Simulation summary

When monoclinic Be₂Cd₃SeS₄ (space group Cm, No. 8) is calculated with r2SCAN, the CBM effective mass is 0.23 m_0. When tetragonal K₃Mg₂F₇ (space group I4/mmm, No. 139) is calculated with PBEsol, the CBM effective mass is 0.56 m_0.